Calculated properties

ordered Ba0.5Sr0.5ZnOS in Amm2 / DFT (r2SCAN) / calculated energy gap: 2.8 eV
Al2TeSe, As substituting for Se in a sheet, 1 in 9 / DFT-PBEsol / a-axis lattice constant: 3.912 Å / thickness t measured between outermost atomic centres: 5.043 Å / average distance from the impurity site to the 3 nearest atoms: 2.455 Å / areal strain based on area per atom: 0.795 %
S1 Se1 V1 in P63mc, two-dimensional structure, 4-layer stack / DFT (LDA) / magnetic moment per atom: 0.2 μ_B/atom
NbWS4 in P-6m2, neutral Nb vacancy, 24-atom cell / optB88-vdW / DOS within ~0.4 eV of EF: 0.276 states/eV per atom
CsCl-type ruthenium aluminide(110) slab, film 10.5 angstroms in thickness / WC / DOS within ~0.2 eV of EF: 0.967 states/eV per atom
Y2O3 in R-3c / DFT-PBE / calculated lowest direct bandgap: 4.719 eV [observed: Y2O3 (Ia-3): band gap 5.6 eV (approximate value)]
Al2 In1 O6 Sc1 in P-3m1, point defect Al_i⁰, supercell of 30 atoms / DFT-PBEsol / calculated maximum gap around the Fermi energy: 1.555 eV / calculated highest occupied to lowest unoccupied eigenvalue gap: 0.000 eV
Bi2 S1 Se2 in R-3m, two-dimensional structure, 2-layer stack / PBE+D3(BJ) / mean NN distance: 2.874 Å / thickness t measured between outermost atomic centres: 16.26 Å / mean interlayer spacing ⟨d⟩: 9.424 Å
ordered Ge0.5Sn0.5O2(001) slab in P21/c, film 10.3 angstroms in thickness / HSE06@PBE / calculated energy gap: 2.7 eV
Ge1 Pb1 in F-43m / DFT (LDA) (remark: doubtful: it includes the strain energy of another functional's geometry) / formation energy: 0.3 eV/atom
B1 Fe1 Ni1 in Fmmm / DFT (r2SCAN) / DOS within ~0.2 eV of EF: 0.573 states/eV per atom / spin polarization ratio near the Fermi energy: -43.19 % / largest on-site spin moment: 2.290 μB
Al1 As3 Ga6 In5 Sb9 in Cm / DFT-PBEsol / E_mix (ref. Ga2Al2AsSb3 and Ga2In2AsSb3, both R3m): -1.863 meV/atom
HfSSe in P21/m, sheet, 1 layer / WC (remark: doubtful: it includes the strain energy of another functional's geometry) / cleavage energy: 0.0 J/m²
In in I4/mmm, (001) surface, 8.6 Å film / DFT-PBEsol / work function: 4.1 eV [observed: In (I4/mmm): work function 4.09 eV (polycrystal, photoelectric effect)]
Al1 Cd1 Cu1 Mn1(110) slab in P4mm, film 6.0 angstroms in thickness / DFT (LDA) (remark: doubtful: it includes the strain energy of another functional's geometry) / γ_surf: 1.6 J/m²
As9 Ba7 Ga4 in Pmmn, point defect Ge_As (site 5 of 5), site fraction 1/18 / DFT-PBEsol (remark: doubtful) / substitution energy E_sub: 1.5 eV
Cr2 Tl1 in I4/mmm, point defect V_Tl⁰, supercell of 27 atoms / DFT-PBE / DOS within ~0.4 eV of EF: 0.938 states/eV per atom
C3 Nb1 Ta2 in Immm, point defect Mn_Ta, 10% Mn doping / DFT-PBE / DOS within ~0.4 eV of EF: 0.368 states/eV per atom / spin polarization ratio near the Fermi energy: 2.57 % / total spin magnetic moment of the cell: 2.788 μB / largest on-site spin moment: 2.680 μB
MoSSe in P-6m2, neutral Se-on-S antisite, under +2% of biaxial strain in the (0001) plane, 24-atom cell, from the pure elements / PBE+D2 (remark: doubtful: it includes the strain energy of another functional's geometry) / E_f: 0.3 eV
ZrSi2 in Cmcm, (001) surface, 9.1 Å film / DFT (LDA) (remark: doubtful) / DOS within ~0.2 eV of EF: 0.326 states/eV per atom
ordered Sn0.5Ge2.5N4 in Pm / DFT (LDA) (remark: doubtful: it includes the strain energy of another functional's geometry) / formation energy: -0.3 eV/atom
ordered Mg0.8Zn0.2O in Immm, point defect Cd_Zn, site fraction 1/5 / DFT-PBEsol / a-axis lattice constant: 3.004 Å / length of lattice vector b: 4.242 Å / lattice parameter c: 15.02 Å / average distance from the impurity site to the 6 nearest atoms: 2.241 Å / relative change in volume per atom: 1.657 %
wurtzite mercuric telluride / SevenNet-0 (machine-learned potential) / formation energy: -0.2 eV/atom [observed: HgTe (F-43m): formation enthalpy -33.9 kJ/mol (298 K)]
Sr2N (strontium subnitride) in R-3m, (11-20)-oriented surface, film 3.8 angstroms in thickness / DFT-PBEsol / mean NN distance: 2.337 Å / film thickness measured between the outermost atomic centers: 2.099 Å / shortest nearest-neighbor distance: 2.337 Å
TiO2 (titania) in Pnma, (001)-oriented surface, film 13.5 angstroms in thickness / LDA+U / conduction band minimum below the vacuum level: 3.8 eV [observed: TiO2 (rutile, P42/mnm): electron affinity 4 eV]
Bi1 Sb3 Se3 Te3 in Pm, two-dimensional structure, 1L / HSE06@PBE / calculated lowest direct bandgap: 1.361 eV
Pt1 S1 Se3 Sn1 in P3m1, point defect Cl_Se (site 1 of 3), site fraction 1/12 / rev-vdW-DF2 (remark: doubtful: it includes the strain energy of another functional's geometry) / substitution energy E_sub: 0.2 eV
C3 Hf1 V1 W1 in P3m1 / PET-OMAD-S (machine-learned potential) (remark: without LO-TO splitting) / ω_max(Γ): 695 cm-1
C40 tantalum disilicide(0001) slab, film 11.0 angstroms in thickness / SevenNet-0 (machine-learned potential) / γ_surf: 1.6 J/m²
ordered Zr0.5Ti0.5O2(001) slab in P2/c, film 10.3 angstroms in thickness / PET-MAD-S 1.6 (machine-learned potential) / γ_surf: 1.2 J/m²
Al5 Ni2 Pt1 Ru2(110) slab in P4/mmm, film 6.4 angstroms in thickness / r2SCAN+rVV10 / DOS within ~0.2 eV of EF: 0.414 states/eV per atom
MnFeAl2F10 in C2/m / DFT-PBE / density: 3.376 g/cm³ / mean NN distance: 1.842 Å / a-axis lattice constant: 9.883 Å / length of lattice vector b: 3.627 Å / lattice parameter c: 9.888 Å / conventional unit cell angle β: 100.1 degrees